First-principles data

## low-density amorphous structure of InGaZnO$_4$ at 5.53 grams per cubic centimetre, O atom (bonded to 2 In and 1 Ga; 2.81 Å from the defect) at an O vacancy (charge +2; the missing O was bonded to 3 In and 1 Ga; nearest metals Ga at 2.1 Å, In at 2.3 Å, In at 2.6 Å, In at 2.6 Å and Ga at 3.3 Å)
DFT (r2SCAN) results
remark: not checked against measurements; a learned potential made the glass; includes a lasting rearrangement of the glass; without the cell's charged background, about 0.2 eV higher per unit of positive charge; with the core hole its sign may differ
initial-state O 1s binding-energy shift (relative to its element's mean in the defect-free film): 0.38 eV
initial-state O 1s binding-energy shift (relative to the same atom without the defect): 0.44 eV